Simulation summary

According to hybrid DFT (HSE06), Mg on Zr's site next to N on O's site in monoclinic ZrO2 in P21/c (charge 0, spin 1/2, on the O site with 3 Zr at a mean 2.09 Å, about C1 symmetry, nucleus: Zr with 6 O at 2.11 to 2.22 Å and 1 N at 2.24 Å, 2.24 Å from the atom with the most spin) (remark: the isotropic part is numerically unsure by about 3 MHz; the isotropic part lacks core polarization) has a principal ⁹¹Zr hyperfine value (smallest in size) of 13.9 MHz, a principal ⁹¹Zr hyperfine value (middle in size) of 14.8 MHz and a principal ⁹¹Zr hyperfine value (largest in size) of 16.5 MHz.